Calculated properties

crystal & case & method & remark & result \\
\hline
reaction Ru(EtCp)2* → Ru(cyclo[C(CHCH3)CHCHCHCH])(EtCp)* + H* on Al-terminated RuAl(100) precovered with 1.9 (EtCp) per nm² & 1.61 nm² cell & harmonic transition-state theory on rev-vdW-DF2 & this method missed its lab check on clean surfaces' barriers; the layer has a lower arrangement that the search missed; the layer rearranges into a higher form than its reference, and a lower one may exist; the search may have missed a lower arrangement of the layer; may be too fast, as any rise to the separated fragments isn't counted & base-10 logarithm of the forward reaction rate constant in s⁻¹ at 200 °C -3.9; base-10 logarithm of the forward reaction rate constant in s⁻¹ at 300 °C -1.1; base-10 logarithm of the forward reaction rate constant in s⁻¹ at 400 °C 0.9; log10 of the unblocked reaction probability per gas-surface encounter at 300 °C (no blocking by the layer) -11.3 \\
AlH(CH$_{3}$)$_{2}$* dissociation to Al(CH$_{3}$)$_{2}$* and H* on the Al/Co-terminated CoAl(110) surface at a preadsorbed CO coverage of 6.6 nm⁻² & 0.91 nm² cell & harmonic transition-state theory on optB88-vdW//rev-vdW-DF2 & the same calculation in rev-vdW-DF2 missed its lab check on clean surfaces' barriers; only an estimate, as no saddle converged & base-10 logarithm of the forward reaction rate constant in s⁻¹ at 200 °C 10.2; base-10 logarithm of the forward reaction rate constant in s⁻¹ at 300 °C 10.6; base-10 logarithm of the forward reaction rate constant in s⁻¹ at 400 °C 10.9; log10 of the reverse rate constant in s⁻¹ at 300 °C, per site at unit coverages 7.8; log10 of the unblocked reaction probability per gas-surface encounter at 300 °C (no blocking by the layer) 0.0 \\
CH$_{3}$OH* dissociation into CH$_{3}$* and OH* on O-precovered Rh(111) (11.9 O/nm²) & 1.01 nm² cell & harmonic transition-state theory on optB88-vdW//rev-vdW-DF2 & the same calculation in rev-vdW-DF2 missed its lab check on clean surfaces' barriers & base-10 logarithm of the forward reaction rate constant in s⁻¹ at 200 °C -12.5; base-10 logarithm of the forward reaction rate constant in s⁻¹ at 300 °C -8.0; base-10 logarithm of the forward reaction rate constant in s⁻¹ at 400 °C -4.9; log10 of the reverse rate constant in s⁻¹ at 300 °C, per site at unit coverages 0.5; log10 of the unblocked reaction probability per gas-surface encounter at 300 °C (no blocking by the layer) -17.5 \\
TaBr$_{5}$* → TaBr$_{4}$* + Br* on TaSi$_{2}$(10$\bar{1}$2), Si-terminated, 3.9 N(CH$_{3}$)$_{2}$ nm⁻² precoverage & 1.53 nm² cell & harmonic transition-state theory on RPBE//rev-vdW-DF2 & it may split as it lands; the surface itself rearranges; may be too fast, as any rise to the separated fragments isn't counted; the reactant is unbound in this method, so this means little & base-10 logarithm of the forward reaction rate constant in s⁻¹ at 200 °C -3.8; base-10 logarithm of the forward reaction rate constant in s⁻¹ at 300 °C -0.9; base-10 logarithm of the forward reaction rate constant in s⁻¹ at 400 °C 1.1 \\
elementary step Mo(C₆H₆)(CO)₃* → Mo(CO)₃* + C₆H₆* on Mo(110) at an H precoverage of 11.4 nm⁻² & simulation cell of 1.75 nm² in the surface plane & harmonic transition-state theory on r2SCAN+rVV10//rev-vdW-DF2 & the same calculation in rev-vdW-DF2 missed its lab check on clean surfaces' barriers; the surface itself rearranges; only an estimate, as no saddle converged; may be too fast, as any rise to the separated fragments isn't counted & base-10 logarithm of the forward reaction rate constant in s⁻¹ at 200 °C -34.8; base-10 logarithm of the forward reaction rate constant in s⁻¹ at 300 °C -26.3; base-10 logarithm of the forward reaction rate constant in s⁻¹ at 400 °C -20.4; log10 of the unblocked reaction probability per gas-surface encounter at 300 °C (no blocking by the layer) -2.2 \\
Ru(acac)2(CO)$_{2}$* → Ru(acac)2(CO)* + CO* step on ruthenium (10$\bar{1}$5) bearing 5.9 adsorbed Al atoms per nm² & 1.69 nm² cell, acac: acetylacetonate & harmonic transition-state theory on RPBE//rev-vdW-DF2 & may be too fast, as any rise to the separated fragments isn't counted & base-10 logarithm of the forward reaction rate constant in s⁻¹ at 200 °C 3.7; base-10 logarithm of the forward reaction rate constant in s⁻¹ at 300 °C 5.3; base-10 logarithm of the forward reaction rate constant in s⁻¹ at 400 °C 6.5; log10 of the reactive sticking probability at 300 °C -1.6 \\
the reaction MoCl5* + SiI3* → MoCl4* + SiClI3* on Si-terminated hexagonal MoSi2(10-11) & - & harmonic transition-state theory on rev-vdW-DF2 & this method missed its lab check on barriers; the surface itself rearranges; an adsorbate has partly split; the path may rise further; a much lower path may exist; only an estimate, as no saddle converged & log10(k$_{f}$/s⁻¹) at 200 °C, per site at unit coverages -5.7; log10(k$_{f}$/s⁻¹) at 300 °C, per site at unit coverages -2.5; log10(k$_{f}$/s⁻¹) at 400 °C, per site at unit coverages -0.2 \\
step SiH$_{4}$* + F* → SiH$_{3}$* + HF* on the C54 TiSi$_{2}$(131) surface terminated by Si/Ti (setting a < b < c) & - & harmonic transition-state theory on r2SCAN+rVV10//rev-vdW-DF2 & the same calculation in rev-vdW-DF2 missed its lab check on barriers; a lower path, on which other bonds change too, may exist & log10(k$_{f}$/s⁻¹) at 200 °C, per site at unit coverages -7.3; log10(k$_{f}$/s⁻¹) at 300 °C, per site at unit coverages -3.7; log10(k$_{f}$/s⁻¹) at 400 °C, per site at unit coverages -1.2; log10 of the reverse rate constant in s⁻¹ at 300 °C, per site at unit coverages 3.1 \\
SiH$_{2}$I$_{2}$* dissociating into SiHI$_{2}$* and H* on Ru/Si-terminated RuSi (CsCl type) (110) precovered with 6.2 CO per square nanometre & 0.97 nm² cell & harmonic transition-state theory on rev-vdW-DF2 & this method missed its lab check on clean surfaces' barriers; it may split as it lands & base-10 logarithm of the forward reaction rate constant in s⁻¹ at 200 °C 7.3; base-10 logarithm of the forward reaction rate constant in s⁻¹ at 300 °C 8.2; base-10 logarithm of the forward reaction rate constant in s⁻¹ at 400 °C 8.9 \\
the reaction Ti(cyclo[CCHCHCHCH])(Cp)* → Ti(Cp)* + cyclo[CCHCHCHCH]* on Si-terminated TiSi(210) (axes b < c < a) & - & harmonic transition-state theory on r2SCAN+rVV10//rev-vdW-DF2 & the same calculation in rev-vdW-DF2 missed its lab check on barriers; an adsorbate's ring lies on the surface, and has nearly left its metal & base-10 logarithm of the forward reaction rate constant in s⁻¹ at 200 °C 8.9; base-10 logarithm of the forward reaction rate constant in s⁻¹ at 300 °C 9.5; base-10 logarithm of the forward reaction rate constant in s⁻¹ at 400 °C 10.0 \\
the reaction SiCl3N(C(CH3)(NCH3))(CH3)* → SiCl2N(C(CH3)(NCH3))(CH3)* + Cl* on Co/Si-terminated CoSi2(110) & - & harmonic transition-state theory on RPBE//rev-vdW-DF2 & a lower, chelated state may have been missed; the saddle is mainly another motion than the bond's breaking; the reactant is unbound in this method, so this means little & base-10 logarithm of the forward reaction rate constant in s⁻¹ at 200 °C -1.2; base-10 logarithm of the forward reaction rate constant in s⁻¹ at 300 °C 1.0; base-10 logarithm of the forward reaction rate constant in s⁻¹ at 400 °C 2.5 \\
dissociative loss of Cl from Al(CH$_{3}$CH(CH$_{2}$)CH$_{3}$)2Cl* to Al(CH$_{3}$CH(CH$_{2}$)CH$_{3}$)2* + Cl* on Al-terminated ZrAl$_{3}$(110) of D0₂₃ type & - & harmonic transition-state theory on rev-vdW-DF2 & this method missed its lab check on barriers & base-10 logarithm of the forward reaction rate constant in s⁻¹ at 200 °C 11.6; base-10 logarithm of the forward reaction rate constant in s⁻¹ at 300 °C 11.8; base-10 logarithm of the forward reaction rate constant in s⁻¹ at 400 °C 12.0; log10 of the reverse rate constant in s⁻¹ at 300 °C, per site at unit coverages 10.1; log10 of the reactive sticking probability at 300 °C 0.0 \\
elementary step Si$_{3}$H$_{8}$* ⟶ SiH$_{3}$SiH$_{2}$* + SiH$_{3}$* on NiSi$_{2}$(111) (Si termination) precovered with 5.2 CH$_{2}$CHCH$_{2}$/nm² & 1.15 nm² cell & harmonic transition-state theory on r2SCAN+rVV10//rev-vdW-DF2 & the same calculation in rev-vdW-DF2 missed its lab check on clean surfaces' barriers; the surface itself rearranges; the layer has a lower arrangement that the search missed; the search may have missed a lower arrangement of the layer; no saddle, and the path may rise further & base-10 logarithm of the forward reaction rate constant in s⁻¹ at 200 °C -15.6; base-10 logarithm of the forward reaction rate constant in s⁻¹ at 300 °C -10.3; base-10 logarithm of the forward reaction rate constant in s⁻¹ at 400 °C -6.6 \\
reaction Al(acac)(CH3)* → Al(acac)* + CH3* on Al/Cu-terminated η2-CuAl(001) (axes b < c < a) & acac: acetylacetonate & harmonic transition-state theory on rev-vdW-DF2 & this method missed its lab check on barriers; the barrier may be too low, as DFT didn't follow the whole path; a much lower path may exist & base-10 logarithm of the forward reaction rate constant in s⁻¹ at 200 °C -5.0; base-10 logarithm of the forward reaction rate constant in s⁻¹ at 300 °C -1.7; base-10 logarithm of the forward reaction rate constant in s⁻¹ at 400 °C 0.6; log10 of the reverse rate constant in s⁻¹ at 300 °C, per site at unit coverages 3.4 \\
reaction Hf(N(CH3)2)4(NH3)* → Hf(N(CH3)2)4(NH2)* + H* on Hf/N-terminated HfN(100) & - & harmonic transition-state theory on RPBE//rev-vdW-DF2 & further bonds break past the saddle & base-10 logarithm of the forward reaction rate constant in s⁻¹ at 200 °C -2.5; base-10 logarithm of the forward reaction rate constant in s⁻¹ at 300 °C 0.2; base-10 logarithm of the forward reaction rate constant in s⁻¹ at 400 °C 2.1; log10 of the reverse rate constant in s⁻¹ at 300 °C, per site at unit coverages -18.1 \\
reaction W((CH3)3CN)2(N(CH3)2)2* → W(CH3C(CH2)(CH3)N)((CH3)3CN)(N(CH3)2)2* + H* on Si-terminated tetragonal WSi2(112) & - & harmonic transition-state theory on r2SCAN+rVV10//rev-vdW-DF2 & the same calculation in rev-vdW-DF2 missed its lab check on barriers & base-10 logarithm of the forward reaction rate constant in s⁻¹ at 200 °C -3.8; base-10 logarithm of the forward reaction rate constant in s⁻¹ at 300 °C -0.9; base-10 logarithm of the forward reaction rate constant in s⁻¹ at 400 °C 1.2; log10 of the reverse rate constant in s⁻¹ at 300 °C, per site at unit coverages -6.7 \\
surface reaction Ir(CH$_{2}$CHCHCH$_{2}$)(ads) + O(ads) → Ir(CH$_{2}$CHCHCH)(ads) + OH(ads) on Ir(100) & - & harmonic transition-state theory on RPBE//rev-vdW-DF2 & - & log10(k$_{f}$/s⁻¹) at 200 °C, per site at unit coverages 2.9; log10(k$_{f}$/s⁻¹) at 300 °C, per site at unit coverages 4.7; log10(k$_{f}$/s⁻¹) at 400 °C, per site at unit coverages 5.9; log10 of the reverse rate constant in s⁻¹ at 300 °C, per site at unit coverages 4.1 \\
SiH$_{2}$F$_{2}$* → SiH$_{2}$F* + F* on the Ni/Si-terminated NiSi(010) surface (lattice parameters b < a < c) & - & harmonic transition-state theory on r2SCAN+rVV10//rev-vdW-DF2 & the same calculation in rev-vdW-DF2 missed its lab check on barriers & base-10 logarithm of the forward reaction rate constant in s⁻¹ at 200 °C 4.9; base-10 logarithm of the forward reaction rate constant in s⁻¹ at 300 °C 6.3; base-10 logarithm of the forward reaction rate constant in s⁻¹ at 400 °C 7.3; log10 of the reactive sticking probability at 300 °C -1.5 \\
AlHCl₂* dissociating to AlCl₂* + H* on Al/Cu-terminated θ-CuAl₂(101) & - & harmonic transition-state theory on RPBE//rev-vdW-DF2 & - & base-10 logarithm of the forward reaction rate constant in s⁻¹ at 200 °C 12.7; base-10 logarithm of the forward reaction rate constant in s⁻¹ at 300 °C 12.8; base-10 logarithm of the forward reaction rate constant in s⁻¹ at 400 °C 13.0; log10 of the reverse rate constant in s⁻¹ at 300 °C, per site at unit coverages 10.4; log10 of the reactive sticking probability at 300 °C 0.0 \\
H atom transfer from adsorbed CH$_{2}$CH to the Al-terminated NiAl(100) surface, leaving C$_{2}$H$_{2}$* & - & harmonic transition-state theory on RPBE//rev-vdW-DF2 & - & base-10 logarithm of the forward reaction rate constant in s⁻¹ at 200 °C 7.4; base-10 logarithm of the forward reaction rate constant in s⁻¹ at 300 °C 8.4; base-10 logarithm of the forward reaction rate constant in s⁻¹ at 400 °C 9.1; log10 of the reverse rate constant in s⁻¹ at 300 °C, per site at unit coverages 5.2 \\
O atom transfer from adsorbed HCO to the Si-terminated Mo$_{5}$Si$_{3}$(110) surface, leaving CH* & - & harmonic transition-state theory on r2SCAN+rVV10//rev-vdW-DF2 & the same calculation in rev-vdW-DF2 missed its lab check on barriers & base-10 logarithm of the forward reaction rate constant in s⁻¹ at 200 °C 6.6; base-10 logarithm of the forward reaction rate constant in s⁻¹ at 300 °C 7.8; base-10 logarithm of the forward reaction rate constant in s⁻¹ at 400 °C 8.6; log10 of the reverse rate constant in s⁻¹ at 300 °C, per site at unit coverages -6.3 \\
elementary step Si$_{2}$H$_{6}$* → SiH$_{3}$SiH$_{2}$* + H* on CoSi(100) (Co/Si termination, Si precoverage 13.7 nm⁻²) & 1.17 nm² cell & harmonic transition-state theory on rev-vdW-DF2 & this method missed its lab check on clean surfaces' barriers & base-10 logarithm of the forward reaction rate constant in s⁻¹ at 200 °C 7.4; base-10 logarithm of the forward reaction rate constant in s⁻¹ at 300 °C 8.1; base-10 logarithm of the forward reaction rate constant in s⁻¹ at 400 °C 8.7; log10 of the reverse rate constant in s⁻¹ at 300 °C, per site at unit coverages -0.2; log10 of the reactive sticking probability at 300 °C -3.6 \\
reaction Ti(N(CH3)2)Cl* → Ti(N(CH3)2)* + Cl* on Si/Ti-terminated Ti5Si3(0001) & - & harmonic transition-state theory on optB88-vdW//rev-vdW-DF2 & the same calculation in rev-vdW-DF2 missed its lab check on barriers; the program warned about an electronic state & base-10 logarithm of the forward reaction rate constant in s⁻¹ at 200 °C 8.3; base-10 logarithm of the forward reaction rate constant in s⁻¹ at 300 °C 9.1; base-10 logarithm of the forward reaction rate constant in s⁻¹ at 400 °C 9.6; log10 of the reverse rate constant in s⁻¹ at 300 °C, per site at unit coverages 6.7 \\
reaction AlH(CH3)2* → AlH(CH3)* + CH3* on Al/Sc-terminated Al3Sc(111) precovered with 2.5 (MeCp) per nm² & 2.03 nm² cell & harmonic transition-state theory on r2SCAN+rVV10//rev-vdW-DF2 & the same calculation in rev-vdW-DF2 missed its lab check on clean surfaces' barriers; the surface itself rearranges; the layer rearranges into a higher form than its reference, and a lower one may exist; may include a further rebuilding of the surface & base-10 logarithm of the forward reaction rate constant in s⁻¹ at 200 °C 6.6; base-10 logarithm of the forward reaction rate constant in s⁻¹ at 300 °C 7.6; base-10 logarithm of the forward reaction rate constant in s⁻¹ at 400 °C 8.4 \\